DFT results

ZrHfS (Imm2) / DFT (r2SCAN) / ρ 8.422 g/cm^3 / average nearest-neighbor distance ⟨dNN⟩ 2.630 Å / lattice constant a 3.407 Å / lattice constant b 23.63 Å / lattice constant c 5.912 Å / mean nearest-neighbour (NN) distance of hafnium for a coordination number of 3 2.630 Å
lutetium niobate (P2/c) / DFT (r2SCAN) / ρ 7.766 g/cm^3 / average nearest-neighbor distance ⟨dNN⟩ 1.961 Å / lattice constant a 5.057 Å / lattice constant b 5.362 Å / lattice constant c 5.257 Å / β (conventional cell) 95.28 degrees
V5NbTa8 (Pm) / DFT (PBEsol) / ρ 13.31 g/cm^3 / average nearest-neighbor distance ⟨dNN⟩ 2.679 Å / lattice constant a 6.905 Å / lattice constant b 4.494 Å / lattice constant c 7.786 Å / β (conventional cell) 112.1 degrees
Zn4Au3InNi8 (Immm) / DFT (r2SCAN) / ρ 11.48 g/cm^3 / average nearest-neighbor distance ⟨dNN⟩ 2.584 Å / lattice constant a 5.504 Å / lattice constant b 6.868 Å / lattice constant c 11.00 Å / mean nearest-neighbour (NN) distance of gold for a coordination number of 12 2.646 Å
Hf6PdRhCo2Cu2Al6 (P-6) / DFT (r2SCAN) / ρ 9.714 g/cm^3 / average nearest-neighbor distance ⟨dNN⟩ 2.556 Å / lattice constant a 7.058 Å / lattice constant c 6.685 Å / mean nearest-neighbour (NN) distance of rhodium for a coordination number of 9 2.741 Å / mean nearest-neighbour (NN) distance of palladium for a coordination number of 9 2.765 Å
RuFeCa2Ba4Se12 (C2/m) / DFT (PBEsol) / ρ 5.350 g/cm^3 / average nearest-neighbor distance ⟨dNN⟩ 2.707 Å / lattice constant a 9.500 Å / lattice constant b 11.93 Å / lattice constant c 9.497 Å / β (conventional cell) 90.07 degrees
Ga3In2P4As (Imm2) / DFT (r2SCAN) / ρ 4.643 g/cm^3 / average nearest-neighbor distance ⟨dNN⟩ 2.410 Å / lattice constant a 4.004 Å / lattice constant b 20.01 Å / lattice constant c 5.691 Å / mean nearest-neighbour (NN) distance of gallium for a coordination number of 4 2.395 Å
Y2O3 (R-3c) / DFT (PBEsol) / ρ 5.251 g/cm^3 / average nearest-neighbor distance ⟨dNN⟩ 2.224 Å / lattice constant a 5.753 Å / lattice constant c 14.95 Å / mean nearest-neighbour (NN) distance of yttrium for a coordination number of 6 2.280 Å [observed: Y2O3 (cubic, Ia-3): density 5 g/cm³]
TiTa5Ni2 (P-4m2) / DFT (r2SCAN) / ρ 13.90 g/cm^3 / average nearest-neighbor distance ⟨dNN⟩ 2.583 Å / lattice constant a 5.059 Å / lattice constant c 4.992 Å / mean nearest-neighbour (NN) distance of nickel for a coordination number of 12 2.816 Å
Ga2Cs2AsPO (Cm) / DFT (r2SCAN) / ρ 4.814 g/cm^3 / average nearest-neighbor distance ⟨dNN⟩ 2.436 Å / lattice constant a 12.23 Å / lattice constant b 4.049 Å / lattice constant c 8.508 Å / β (conventional cell) 120.4 degrees
W7CrB8 (C2) / DFT (r2SCAN) / ρ 14.59 g/cm^3 / average nearest-neighbor distance ⟨dNN⟩ 2.082 Å / lattice constant a 4.398 Å / lattice constant b 16.78 Å / lattice constant c 4.398 Å / β (conventional cell) 90.12 degrees
Sb2OSTe (C2/m) / r²SCAN+D3(BJ) / ρ 5.639 g/cm^3 / average nearest-neighbor distance ⟨dNN⟩ 2.353 Å / lattice constant a 11.74 Å / lattice constant b 4.124 Å / lattice constant c 10.47 Å / β (conventional cell) 103.1 degrees
Cu2Ir8Sr3BaSb6 (Fmm2) / DFT (r2SCAN) / ρ 10.96 g/cm^3 / average nearest-neighbor distance ⟨dNN⟩ 2.754 Å / lattice constant a 8.765 Å / lattice constant b 8.794 Å / lattice constant c 21.98 Å / mean nearest-neighbour (NN) distance of strontium for a coordination number of 16 3.436 Å
Al12Nb5Ti6Ta (I4mm) / DFT (r2SCAN) / ρ 5.306 g/cm^3 / average nearest-neighbor distance ⟨dNN⟩ 2.820 Å / lattice constant a 3.988 Å / lattice constant c 49.46 Å / mean nearest-neighbour (NN) distance of niobium for a coordination number of 12 2.868 Å / mean nearest-neighbour (NN) distance of tantalum for a coordination number of 12 2.865 Å
Zn7Ti3Sc3 (R3m) / DFT (PBEsol) / ρ 5.825 g/cm^3 / average nearest-neighbor distance ⟨dNN⟩ 2.654 Å / lattice constant a 5.075 Å / lattice constant c 28.23 Å / mean nearest-neighbour (NN) distance of scandium for a coordination number of 14 3.018 Å / mean nearest-neighbour (NN) distance of titanium for a coordination number of 14 3.007 Å
Co4Sb4Te3S (P1) / DFT (r2SCAN) / ρ 7.873 g/cm^3 / average nearest-neighbor distance ⟨dNN⟩ 2.485 Å / lattice constant a 6.132 Å / lattice constant b 6.386 Å / lattice constant c 6.400 Å / mean nearest-neighbour (NN) distance of sulfur for a coordination number of 4 2.512 Å
Pd3Te3Se (Cm) / DFT (r2SCAN) / ρ 8.165 g/cm^3 / average nearest-neighbor distance ⟨dNN⟩ 2.651 Å / lattice constant a 13.13 Å / lattice constant b 4.127 Å / lattice constant c 6.805 Å / β (conventional cell) 120.5 degrees
UAgLiF8 (I-4m2) / hybrid DFT (HSE06) / ρ 4.944 g/cm^3 / average nearest-neighbor distance ⟨dNN⟩ 2.173 Å / lattice constant a 5.668 Å / lattice constant c 10.56 Å / mean nearest-neighbour (NN) distance of silver for a coordination number of 8 2.499 Å / mean nearest-neighbour (NN) distance of lithium for a coordination number of 8 2.436 Å
Pb3Sc4Ge5 (Cm) / DFT (PBEsol) / ρ 7.817 g/cm^3 / average nearest-neighbor distance ⟨dNN⟩ 2.846 Å / lattice constant a 8.057 Å / lattice constant b 8.046 Å / lattice constant c 7.896 Å / β (conventional cell) 104.8 degrees
Hf6C3O2 (C2/m) / DFT (r2SCAN) / ρ 13.05 g/cm^3 / average nearest-neighbor distance ⟨dNN⟩ 2.250 Å / lattice constant a 5.635 Å / lattice constant b 9.760 Å / lattice constant c 5.595 Å / β (conventional cell) 109.7 degrees
Ru8Ni (I4/mmm) / DFT (r2SCAN) / ρ 12.03 g/cm^3 / average nearest-neighbor distance ⟨dNN⟩ 2.651 Å / lattice constant a 7.984 Å / lattice constant c 3.756 Å / mean nearest-neighbour (NN) distance of ruthenium for a coordination number of 12 2.660 Å
PtLaCaSi (Pm) / DFT (PBEsol) / ρ 6.885 g/cm^3 / average nearest-neighbor distance ⟨dNN⟩ 2.716 Å / lattice constant a 5.585 Å / lattice constant b 4.301 Å / lattice constant c 8.322 Å / β (conventional cell) 104.0 degrees
SnGa6Pd8Ge (R3) / DFT (r2SCAN) / ρ 9.885 g/cm^3 / average nearest-neighbor distance ⟨dNN⟩ 2.567 Å / lattice constant a 7.012 Å / lattice constant c 17.29 Å / mean nearest-neighbour (NN) distance of germanium for a coordination number of 13 2.845 Å / mean nearest-neighbour (NN) distance of tin for a coordination number of 13 2.895 Å
PtSnHfS2Se4 (Cm) / r²SCAN+D3(BJ) / ρ 6.891 g/cm^3 / average nearest-neighbor distance ⟨dNN⟩ 2.527 Å / lattice constant a 13.77 Å / lattice constant b 3.701 Å / lattice constant c 8.570 Å / β (conventional cell) 105.8 degrees